{"compound": "cubic BN", "system": "Cu dopant on a B site, Q = 0, S = 1, pseudo-C2v symmetry", "method": "hybrid DFT (HSE06)", "total spin-up minus spin-down population of the B atoms [electrons]": 0.01, "total spin-up minus spin-down population of the Cu atoms [electrons]": 0.81, "total spin-up minus spin-down population of the N atoms [electrons]": 1.19}
{"compound": "hydroxyl-terminated monoclinic HfO2 (-111) (terminal OH: 2.3 nm⁻², bridging OH: 2.3 nm⁻², H2O: 2.3 nm⁻²)", "system": "Zr atom (in C8H26N4Zr; bonded to 4 N, and to O of the surface) of reacted Zr(NMe2)4 (turned into C8H26N4Zr (with H2 from the slab, on O)), at a coverage of 0.76/nm²", "method": "r2SCAN+rVV10", "remark": "other products may be lower", "smallest bond length d(Zr–N) [Å]": 2.03, "maximum Zr–N bond length [Å]": 2.38, "d(Zr–O_surf) [Å]": 2.01, "height h above the top non-H atom of the adsorbate-free slab [Å]": 1.8}
{"compound": "alpha-quartz SiO2", "space_group": "P3221", "system": "K interstitial complexed with a Ge dopant on a Si site, charge 0, spin 1/2, about C1 symmetry, nucleus: O with 1 Si at 1.59 Å, 1 Ge at 1.90 Å and 1 K at 2.56 Å, 1.9 Å from the atom with the most spin", "method": "hybrid DFT (HSE06)", "remark": "this charge is never the stable one", "isotropic ¹⁷O hyperfine constant A_iso [MHz]": -150, "uniaxial hyperfine constant b of the oxygen-17 nucleus (A∥ = a + 2b) [MHz]": -25.9, "¹⁷O quadrupole coupling constant [MHz]": -4.37, "EFG asymmetry parameter η": 0.85, "integrated spin magnetization in the atom's Voronoi volume [electrons]": 0.166, "atomic s spin population ρs (PAW sphere) [electrons]": 0.017}
{"compound": "zinc-blende InP", "system": "Co dopant on an In site, ground-state configuration in each charge state", "method": "DFT (r2SCAN)", "triply degenerate eigenvalue of the elastic dipole tensor (q = -1, EF = Ev, > 0 for dilatation of the crystal) [eV]": -7.6}
{"compound": "β-Si3N4(0001) functionalized with NH2 at 6.0/nm² and NH at 6.0/nm²", "system": "band of the twist of NH2 bonded to Ru and Si (mixed with the wag of NH2 bonded to Ru and Si; one mode per cell) at the reacting site after the step Ru(chd)(CO)3 → Ru(chd)(CO)2* + CO (chd = 1,3-cyclohexadiene), 1.5 nm² surface cell", "method": "r2SCAN+rVV10", "remark": "not checked against measurements; the product may have lower forms", "IR band intensity per simulation cell (electric field along the surface normal) [km/mol]": 16}
{"compound": "hexagonal GaN", "system": "F interstitial complexed with a vacant Ga site, N↑ − N↓ equivalent to 1 μB at q = +1 and 2 μB at q = 0", "method": "DFT (r2SCAN)", "remark": "the spin is unsure; may be a broken-symmetry spin state; the same atoms are lower as another defect", "configuration coordinate displacement ΔQ for the +1/0 transition [amu^½ Å]": 1.28, "largest single-atom relaxation between charge states +1 and 0 [Å]": 0.08}
{"compound": "B out-diffusion at the stepped Rh(211) surface", "system": "B areal density 1.4 nm⁻², from the energetically preferred site 2.15–4.3 Å below the surface to that in the top 2.15 Å", "method": "BEEF-vdW on rescaled rev-vdW-DF2 geometries", "remark": "not checked against measurements", "effective barrier for the overall process, ZPE not included [eV]": 1.77}
{"compound": "gas-phase ligand exchange Ti(CH3)2CpCl + Al(CH3)3 → Ti(CH3)3Cp + Al(CH3)2Cl", "method": "ωB97M-V//ωB97X-D3(BJ)", "remark": "not checked against measurements", "heat of reaction ΔH at 298 K [kJ/mol]": 29.4, "reaction free energy ΔG at 100 °C and 1 bar [kJ/mol]": 22.2, "reaction free energy ΔG at 200 °C and 1 bar [kJ/mol]": 20.0, "reaction free energy ΔG at 300 °C and 1 bar [kJ/mol]": 17.8, "reaction free energy ΔG at 400 °C and 1 bar [kJ/mol]": 15.5}
{"compound": "Ir(111) with no preadsorbed species", "system": "band of the rock of CH3 bonded to N (mixed with the antisymmetric N-C stretch of CH3 bonded to N; the 3rd highest in wavenumber of 4 such; 5 modes per cell) at the reacting site after the step Hf(NMe2)4 → Hf(NMe2)3* + NMe2*, 1.0 nm² surface cell", "method": "r2SCAN+rVV10", "remark": "such values missed their lab check in r2SCAN+rVV10; the product may have lower forms", "lowest harmonic normal-mode frequency within the band [1/cm]": 1129, "max. harmonic freq. in the band [1/cm]": 1148}
{"compound": "the reaction N2H4* → 2 NH2* on Mo(321) precovered with 10.8 F per nm²", "system": "1.11 nm² cell", "method": "harmonic transition-state theory on optB88-vdW//rev-vdW-DF2", "remark": "the same calculation in rev-vdW-DF2 missed its lab check on clean surfaces' barriers", "log10 kb (s⁻¹ per site, unit coverages) at 300 °C": -9.7}
{"compound": "I-covered Si(100) at 5.1 I atoms/nm², starting from the clean p(2×2) buckled-dimer surface", "system": "reaction 1/2 I2(g) → I(surface), 1.18 nm² supercell", "method": "(RPA+rSE)@PBEsol//r2SCAN+rVV10", "remark": "r2SCAN+rVV10 missed its lab check on metals", "mean reaction energy between zero coverage and this coverage [eV]": -1.93}
{"compound": "amorphous In-Zn-O with In:Zn = 1:5", "system": "In atom (bonded to 6 O; 2.76 Å from the defect) at interstitial H (charge +1; as a hydroxyl; nearest metals Zn at 2.2 Å, Zn at 2.4 Å, Zn at 2.6 Å, Zn at 2.7 Å and In at 2.8 Å)", "method": "DFT (r2SCAN)", "remark": "not checked against measurements; a learned potential made the glass; without the cell's charged background, about 0.2 eV higher per unit of positive charge; with the core hole its sign may differ", "initial-state In 1s core-level binding energy shift relative to the In average in the defect-free film [eV]": -0.24, "initial-state ΔBE(In 1s) vs. the same atom without the defect [eV]": -0.12}
{"compound": "Ru(tmm)(CO)3 adsorbed on Ru(10-15) precovered with 2.4 tmm per nm²", "system": "1.69 nm² cell, tmm: trimethylenemethane", "method": "rev-vdW-DF2", "remark": "this method missed its lab check on clean surfaces; a ligand is bound by another atom than usual; it may split as it lands", "weakening of adsorption relative to the clean surface (positive if weaker) [eV]": 1.49}
{"compound": "amorphous In-Ga oxide (In:Ga = 1:1)", "system": "In atom (bonded to 6 O; 2.36 Å from the defect) at an O vacancy (charge +2; the missing O was bonded to 3 In and 1 Ga; nearest metals In at 2.4 Å, In at 2.4 Å, Ga at 2.5 Å, In at 2.6 Å and Ga at 3.1 Å)", "method": "LAK on r2SCAN geometries", "remark": "such values missed their lab check, which had only other elements; a learned potential made the glass; includes a lasting rearrangement of the glass; the sign means little, as η is near 1", "¹¹⁵In quadrupolar coupling constant C_Q [MHz]": 326}
{"compound": "a parallel bilayer of WSi2N4 in AbBcBbA AbBcBbA stacking", "system": "under a vertical pressure of 2 GPa, sites lettered from the bottom, anions in capitals", "method": "HSE06-D3(BJ) on r2SCAN+rVV10 geometries", "remark": "not checked against measurements; sensitive to the layer spacing, which this method didn't relax", "energy (enthalpy) relative to AbBcBbA BcCaCcB stacking [meV per unit cell]": 132.61}
{"compound": "unpassivated clean AlAs(110) surface", "system": "reaction Ga(C2H5)3(g) → Ga(C2H5)2* + C2H5* (dissociative adsorption; Ga(C2H5)2 goes to the As atom and C2H5 to the Al atom) at two bonded surface atoms (bare Al and bare As), 1.36 nm² supercell", "method": "RPBE//r2SCAN+rVV10", "remark": "not checked against measurements", "binding energy before reaction (negative if bound) [eV]": 0.04, "ΔE_rxn from the separated reactants to the product [eV]": -0.34}
{"compound": "Nb", "space_group": "Im-3m", "system": "free-standing 0.7 nm thick (110) film, 3 layers of atoms, upper face decorated with ordered fluorine adatoms (6.4 nm⁻²), J ∥ [1-1-1], T = 300 K, decomposed by projected weight in spheres around the atoms", "method": "DFT (r2SCAN)", "relative contribution of adsorbed fluorine to the ballistic conductance [%]": 0.8, "fraction of the ballistic conductance carried by layer 1 from the top [%]": 33.4, "fraction of the ballistic conductance carried by layer 2 from the top [%]": 22.6, "fraction of the ballistic conductance carried by layer 3 from the top [%]": 43.3}
{"compound": "reactant complex of the gas-phase ligand exchange Hf(N(CH3)2)3Cp + AlH3 → HfH(N(CH3)2)3 + AlH2Cp", "system": "spin-zero state", "method": "r2SCAN-D4//ωB97X-D3(BJ)", "remark": "not checked against measurements", "relative enthalpy at 298 K (vs. separated reactants) [kJ/mol]": -163.0}
{"compound": "distorted cubic TaN(100) without adsorbates", "system": "Ti atom (bonded to 4 Cl, and to N and 2 Ta of the surface) of intact adsorbed TiCl4, at a coverage of 0.65/nm²", "method": "r2SCAN on r2SCAN+rVV10 geometries", "remark": "the thin slab distorts; the surface is metastable, as it has a lower form", "initial-state Bader charge of Ti (no core hole) [e]": 1.57, "Bader charge on core-ionised Ti, counting the hole's positive charge [e]": 1.22, "Bader electrons gained by the adsorbate upon core-hole creation (overestimates the charge transfer)": 1.28}
{"compound": "SiH3(NMe2) adsorbed on Ge(100)-(2×1), with one SH and one H on each dimer, and every SH on the same side of the row", "system": "non-dissociative adsorption, θ = 0.78 nm⁻²", "method": "r2SCAN+rVV10", "remark": "at best metastable, as a reacted form is lower in r2SCAN+rVV10", "minimum non-bonding separation of adsorbate Si from surface S [Å]": 3.60}
{"compound": "α-Al2O3", "space_group": "R-3c", "system": "Zr dopant on an Al site complexed with a Ca dopant on an Al site, charge -1, spin 1/2, about C3 symmetry, nucleus: Zr with 6 O at 2.07 to 2.14 Å, part of the defect and with the most spin", "method": "DD-PBE0 on HSE06 geometries", "remark": "not checked against measurements", "⁹¹Zr quadrupole coupling constant CQ [MHz]": 9.42}
{"compound": "the reaction Hf(CH3)(NH2)Cp2* + H* → Hf(NH2)Cp2* + CH4* on Hf/N-terminated HfN(100)", "method": "rev-vdW-DF2", "length of the breaking Hf-C bond in the transition state [Å]": 2.81, "d(C–H) at the transition state for the incipient bond [Å]": 1.37, "modulus of the imaginary harmonic frequency of the transition structure on a rigid slab [1/cm]": 985, "Q_ads^TS (Bader, net) [e]": -0.60, "ZPVE correction to the forward barrier height [eV]": 0.08}
{"compound": "ZnO(10-10) (wurtzite, clean surface)", "system": "C atom (in C5HF6O2; bonded to O and 2 C; one of 2 alike) of reacted hexafluoroacetylacetone (enol) (split into C5HF6O2 (on Zn) and H (on O)), at a coverage of 0.75/nm²", "method": "PBEsol ΔSCF on r2SCAN+rVV10 geometries", "remark": "not checked against measurements; other products may be lower; less sure, as electrons probably drifted into a level that the hole pulls down", "core-level C 1s binding-energy shift (relative to C bonded to O and 2 C in gaseous Hhfac, a mean over 2 such atoms) [eV]": -2.02}
{"compound": "zinc-blende GaAs", "space_group": "F-43m", "system": "O on As's site next to a vacancy of As, net spin 1 μB at charge -1 and 0 μB at charge -2, in a metastable form at charge -1", "method": "HISS", "remark": "one charge is never the lowest (negative U); the same atoms are lower as another defect; one vibration describes it poorly; such values missed their lab check", "mean number of phonons emitted (Huang–Rhys factor) on relaxing in charge state -1 from the charge -2 geometry": 53, "effective phonon energy ħΩ in charge state -1, along the -1/-2 configuration coordinate [meV]": 10, "mean number of phonons emitted (Huang–Rhys factor) on relaxing in charge state -2 from the charge -1 geometry": 45, "effective phonon energy ħΩ in charge state -2, along the -1/-2 configuration coordinate [meV]": 14, "full width at half maximum of the emission band at 0 K for hole capture at charge -2 [eV]": 0.13}